Simulation summary

At the one-shot HSE06 on r2SCAN+rVV10 orbitals and geometries level, an unsupported (011) nanosheet comprising 12 cationic layers of orthorhombic Pca21-Hf0.5Zr0.5O2 (polar along c, Hf and Zr ordered in alternate layers, positive face carrying 1 extra OH⁻ and negative face 1 extra H⁺ per 37 Å²) (remark: not checked against measurements; the bare film is only metastable; sensitive to the arrangement of H) shows a change in ionisation energy from the bare film (from the bulk band edge, mean of both faces) of 0.26 eV.
According to one-shot HSE06 on r2SCAN+rVV10 orbitals and geometries, an unsupported (101) nanosheet comprising 8 cationic layers of orthorhombic Pca21-ZrO2 (polar axis ∥ c, 1 O removed and 1 NH put in instead at each surface of a 37 Å² cell) (remark: not checked against measurements; the bare film is only metastable; it may have no barrier to the lower form; sensitive to the arrangement of H; only metastable) has a change in ionisation energy from the bare film (from the bulk band edge, mean of both faces) of -0.59 eV.